Computed values

Formula & Space group & Case & Theory & Remark & Result \\
\hline
Ag$_7$In & Pmmm & - & PET-OMAD-S (machine-learned potential) & without LO-TO splitting & highest Γ-point phonon frequency 172 cm^-1 \\
CsBaAs & P$\bar{6}$2m & - & HSE06 & - & CBM effective mass 0.20 m0 \\
Ta2GaC MAX phase & P63/mmc & - & LDA & - & DOS within ~0.2 eV of E$_F$ 0.390 states/eV per atom \\
V5Ge & Cmmm & +1.5% biaxial strain in the (100) plane & PBEsol & - & average volume per atom 13.3 Å^3/atom \\
Rh$_3$Co$_4$Ti & Pmm2 & - & PBEsol & - & average volume per atom 12.1 Å^3/atom \\
dichromium carbide & Fddd & (001) plane strained biaxially by -3% & MACE-MPA-0 (machine-learned potential) & - & strain energy 38.82 meV/atom; mean in-plane stress σ$_∥$ (positive = tensile) -25.09 GPa \\
Mg$_2$IrO$_4$ & P2/m & - & r2SCAN & - & mean bond length between the Mg site and its 6 nearest neighbours 2.094 angstrom \\
BaCd$_2$Pd & Cmcm & in the BaMg$_2$Pd lattice & PBEsol & doubtful: the k-mesh, or the interpolation on it, may be too coarse & DOS within ~0.2 eV of E$_F$ 0.480 states/eV per atom \\